First-principles data

Crystal, Case, Theory, Remark, Result
Si(110) surface with all other sites capped by H, "band of the Ge-H stretch of GeH bonded to Ge and two Si (one mode per cell) at the reacting site after the step SiH4(g) → SiH3* + H* (at two bonded surface atoms (bare Ge and bare Ge)), supercell cross-section 1.3 nm²", r²SCAN+rVV10, the product may have lower forms, bond length averaged over the stretching bonds 1.542 Å; Cartesian IFC between the bonded atoms in the bond direction 14.8 eV/Å²
"hydroxylated α-Al2O3(0001), with 15.3 bridging OH per nm²", "band of the O-H stretch of weakly hydrogen-bonded OH bonded to two Al (the higher in wavenumber of 2 such; one mode per cell) at the reacting site after the step O-H* + SiMe2(NMe2)2 → O-SiMe2(NMe2)* + HNMe2, 1.4 nm² cell", r²SCAN+rVV10, the product may have lower forms, bond length averaged over the stretching bonds 0.955 Å; Cartesian IFC between the bonded atoms in the bond direction 51.5 eV/Å²; H-bond contact distance between H and C 2.26 Å